Computed values

zinc-blende AlAs (F-43m), vacancy of As, net spin 1 μB at charge 0 and 0 μB at charge -1; DD-r2SCAN (remark: one charge is never the lowest (negative U)); (0/−1) thermodynamic transition level above the valence band edge: 1.42 eV; (0/−1) thermodynamic transition level below the conduction band edge: 0.92 eV
2H-tungsten diselenide, N substituting for Se, 2H polytype, at the measured lattice, charge -1, C3v symmetry, local vibrational mode: the 3rd highest of 3, mostly of atoms other than the defect's N, in a phonon gap; r2SCAN; kinetic energy fraction of the mode localised on the largest contributor of the 3 W neighbours at 2.02 Å from the defect N: 0.21; 2nd largest fractional contribution to the mode kinetic energy among the 3 W neighbours 2.02 Å away from the N of the defect: 0.19; kinetic energy fraction of the mode localised on the 3rd largest contributor of the 3 W neighbours at 2.02 Å from the defect N: 0.18
Zr-doped 2H-MoS$_{2}$ (P63/mmc) with 2% of Mo sites substituted (3.7×10²⁰ cm⁻³), bulk layered material, ordered neutral dopants, lattice constants fixed at pristine r2SCAN+rVV10 values, SOC neglected; TASK on r2SCAN+rVV10 geometries (remark: not checked against measurements; its carriers just fill a band of the ordered array, and might be free in a random alloy); energy of the conduction valley at K relative to the valley between Γ and K (undoped host): -0.072 eV; change on doping in the energy of the conduction valley at K relative to the valley between Γ and K: 0.015 eV
O interstitial near the amorphous SiO$_{2}$/amorphous InGaZnO$_{4}$ interface, 1.2 Å into the amorphous InGaZnO4 from interface 1, bonded to 1 In + 1 O at charge +2, bonded to 2 Ga + 1 In at charge -2, Fermi level at the VBM of amorphous InGaZnO4, against O2 molecules; HSE06 (remark: one site in one model; the defect moves or rebonds away from this site; not checked against measurements); E$_{f}$ (q = 0): 1.28 eV
bulk ZnSe (F-43m) in which Li substitutes for 6.25% of the Zn (N_Li = 1.4×10²¹ cm⁻³), periodic dopants in the neutral charge state, lattice vectors of the r2SCAN-relaxed undoped host, spin-orbit effects omitted; r2SCAN (remark: not checked against measurements); ratio of free-hole concentration to dopant concentration: 1
amorphous ternary oxide containing indium and gallium in a mole ratio of 1 to 2, O atom (bonded to 2 In and 1 Ga; 2.47 Å from the defect) at an O vacancy (charge +2; the missing O was bonded to 2 In and 1 Ga; nearest metals Ga at 2.2 Å, In at 2.5 Å, Ga at 2.5 Å, In at 2.9 Å and In at 3.5 Å); HSE06 on r2SCAN geometries (remark: such values missed their lab check; a learned potential made the glass); ¹⁷O quadrupole coupling C_Q (eQV_zz/h): 5.93 MHz
clean Si(100) surface with the p(2×2) buckled-dimer reconstruction, one impact of a neutral 50 eV Kr atom, 0° off normal, aimed 0.1 Å from the uppermost Si, initial line of flight 0.10 Å from top Si and 1.82 Å from Si at depth 1.4 Å, T$_{sub}$ = 0 K, depth w.r.t. the uppermost host atom (+ below, − above); r2SCAN molecular dynamics (remark: one trajectory, not a mean); rise in potential energy 36.1 fs into the simulation: 6.02 eV; rise in potential energy 49.1 fs into the simulation: 16.85 eV; rise in potential energy 118.4 fs into the simulation: 30.46 eV; rise in potential energy 241.8 fs into the simulation: 25.28 eV; rise in potential energy 367.8 fs into the simulation: 22.12 eV; rise in potential energy 535.8 fs into the simulation: 19.46 eV
amorphous ternary oxide containing indium and gallium in a mole ratio of 3 to 1, O atom (bonded to 4 In; 3.34 Å from the defect) at interstitial H (charge +1; as a hydroxyl; nearest metals In at 2.5 Å, In at 2.7 Å, In at 2.9 Å, In at 3.2 Å and In at 3.3 Å); r2SCAN (remark: not checked against measurements; a learned potential made the glass; without the cell's charged background, about 0.2 eV higher per unit of positive charge; with the core hole its sign may differ); O 1s binding energy shift in the initial-state approximation, relative to the O mean in the pristine film: 0.00 eV; O 1s binding energy shift in the initial-state approximation, relative to the same atom without the defect: -0.06 eV